An O atom (neighbours Ga at 1.84 Å (which has 4 O), Ga at 1.96 Å (5 O), In at 2.11 Å (5 O); 2.43 Å from the defect) at an O vacancy (charge +2; the missing O was bonded to 1 In, 1 Ga and 1 Zn; nearest metals In at 2.5 Å, Zn at 2.7 Å, Ga at 2.8 Å, Zn at 3.0 Å and In at 3.1 Å) in a-InGaZnO$_{4}$ at a low density of 5.24 g/cm³ was studied in r2SCAN ΔSCF (remark: not checked against measurements; a learned potential made the glass; without the cell's charged background, about 0.2 eV higher per unit of positive charge), where its core-electron binding energy shift ΔCEBE of O 1s from the O mean in the defect-free film equals 0.84 eV.